compound  symmetry  system  functional  MLFF-predicted migration energy E_m for 3D diffusion of H_i [eV]
Fe2WO6  P4_2/mnm  ion: H, by: interstitial, directions: 3  a learned potential (on structures that it relaxed and DFT didn't)  1.135
ordered Ba0.25Sr0.75TiO3  P4/mmm  ion: H, by: interstitial, directions: 3  a learned potential (on structures that it relaxed and DFT didn't)  0.594
Ca2V3O8  C2/m  ion: H, by: interstitial, directions: 3  a learned potential (on structures that it relaxed and DFT didn't)  0.921
Y2O2(O2)  C2/m  ion: H, by: interstitial, directions: 3  a learned potential (on structures that it relaxed and DFT didn't)  1.218
Mn4Ta2O9  P-3c1  ion: H, by: interstitial, directions: 3  a learned potential (on structures that it relaxed and DFT didn't)  0.596
FeTiTaO6  P4_2nm  ion: H, by: interstitial, directions: 3  a learned potential (on structures that it relaxed and DFT didn't)  1.071